Simulation summary

Q: What does LAK on r2SCAN geometries give for a Ga atom (bonded to 4 O; 3.87 Å from the defect) at interstitial H (charge -1; as a hydroxyl; nearest metals Ga at 2.4 Å, Zn at 2.7 Å, Ga at 2.7 Å, Ga at 3.0 Å and Zn at 3.1 Å) in Ga-Zn-O in the amorphous phase (Ga:Zn at. ratio 2:1) (remark: such values missed their lab check; a learned potential made the glass; metals trap two of the electrons)?
A: The gallium-71 quadrupolar coupling C_Q is 13.9 MHz.

Q: What does HSE06 on r2SCAN geometries give for a Ga atom (with a share of the trapped electrons; neighbours O at 1.85, 1.87 and 1.91 Å; nearest metal In at 2.68 Å; 3.06 Å from the defect) at an O vacancy holding one H (charge -1; as H on metal; the missing O was bonded to 1 In, 2 Ga and 1 Zn; nearest metals Zn at 1.9 Å, Ga at 1.9 Å, In at 2.5 Å, Ga at 2.9 Å and Ga at 3.1 Å) in glassy InGaZnO$_{4}$ (remark: such values missed their lab check; a learned potential made the glass; it may ionize in a larger cell; metals trap two of the electrons, and in HSE06 such forms are almost never as stable as charge +1; includes a lasting rearrangement of the glass; the sign means little, as η is near 1)?
A: The gallium-71 quadrupolar coupling C_Q is 16.9 MHz and the asymmetry parameter of the nuclear quadrupole interaction is 0.87.

Q: What does HSE06 on r2SCAN geometries give for a Ga atom (bonded to 5 O; 3.84 Å from the defect) at an O vacancy (charge +2; the missing O was bonded to 3 Ga; nearest metals Ga at 1.6 Å, Ga at 2.0 Å, Ga at 2.1 Å, In at 2.9 Å and Ga at 3.6 Å) in In-Ga-O in the amorphous phase (In:Ga at. ratio 1:5) (remark: such values missed their lab check; a learned potential made the glass)?
A: The gallium-71 quadrupolar coupling C_Q is 14.0 MHz.

Q: What does HSE06 on r2SCAN geometries give for a Ga atom (bonded to 5 O; to 4 O without the defect; 2.53 Å from the defect) at interstitial H (charge -1; as a hydroxyl; nearest metals Ga at 2.3 Å, Ga at 2.5 Å, Ga at 2.5 Å, Ga at 2.6 Å and Ga at 2.7 Å) in amorphous indium gallium zinc oxide with an atomic ratio of In:Ga:Zn = 1:4:1 (remark: such values missed their lab check; a learned potential made the glass; it may ionize in a larger cell; metals trap two of the electrons, and in HSE06 such forms are almost never as stable as charge +1)?
A: The gallium-71 quadrupolar coupling C_Q is -32.3 MHz.

Q: What does LAK on r2SCAN geometries give for a Ga atom (bonded to 4 O; 2.87 Å from the defect) at an O vacancy (charge +2; the missing O was bonded to 2 Ga; nearest metals Ga at 2.2 Å, Ga at 2.7 Å, Ga at 2.9 Å, In at 3.4 Å and In at 3.5 Å) in amorphous In-Ga oxide (In:Ga = 1:2) (remark: such values missed their lab check; a learned potential made the glass; the sign means little, as η is near 1)?
A: The gallium-71 quadrupolar coupling C_Q is 34.7 MHz.

Q: What does r2SCAN give for a Ga atom (bonded to 4 O; to 5 O without the defect; 1.97 Å from the defect) at an O vacancy (charge +2; the missing O was bonded to 2 Ga and 1 Zn; nearest metals Ga at 1.6 Å, Ga at 2.0 Å, Zn at 2.0 Å, Zn at 3.0 Å and Zn at 3.4 Å) in amorphous Ga-Zn oxide (Ga:Zn = 1:1) (remark: such values missed their lab check; a learned potential made the glass; includes a lasting rearrangement of the glass)?
A: The gallium-71 quadrupolar coupling C_Q is -13.2 MHz and the asymmetry parameter of the nuclear quadrupole interaction is 0.73.

Task: estimate the LAK on r2SCAN geometries result for a Ga atom (bonded to 5 O; 3.78 Å from the defect) at an O vacancy (charge +2; the missing O was bonded to 2 Ga and 1 Zn; nearest metals Ga at 1.6 Å, Ga at 2.4 Å, Zn at 2.8 Å, Ga at 3.4 Å and Ga at 3.6 Å) in Ga-Zn-O in the amorphous phase (Ga:Zn at. ratio 5:1) (remark: such values missed their lab check; a learned potential made the glass).
Answer: gallium-71 quadrupolar coupling C_Q -30.6 MHz

Q: What does HSE06 on r2SCAN geometries give for a Ga atom (bonded to 5 O; 3.21 Å from the defect) at an O vacancy holding one H (charge +1; as H on metal; the missing O was bonded to 3 Ga; nearest metals Ga at 1.8 Å, Ga at 2.1 Å, Ga at 2.4 Å, Ga at 3.2 Å and Ga at 3.5 Å) in glassy Ga$_{2}$O$_{3}$ (remark: such values missed their lab check; a learned potential made the glass)?
A: The gallium-71 quadrupolar coupling C_Q is -15.8 MHz.